{"compound": "rutile SnO2", "space_group": "P42/mnm", "system": "(101) surface, 8.0 Å film", "method": "SCAN", "VBM depth below vacuum [eV]": 7.45, "experiment": "SnO2 (P42/mnm): ionisation energy = 7.9 eV (valence band maximum relative to vacuum)"}